Calculated properties

Compound, Symmetry, Method, Remark, Energy of mixing from NaNbO3 and NaTaO3 in the R3c structure [meV/atom]
ordered NaTa0.5Nb0.5O3, R3, PBE, doubtful: it includes the strain energy of another functional's geometry, 3.640